DFT results

ordered Ge₀.₇₅Si₀.₂₅O₂ [C2], -1% biaxial strain in the (001) plane by PBEsol -> atomic volume 14.4 Å³ per atom
Ga₂InAs₂Sb [Imm2], +1% biaxial strain in the (001) plane by r2SCAN -> atomic volume 26.8 Å³ per atom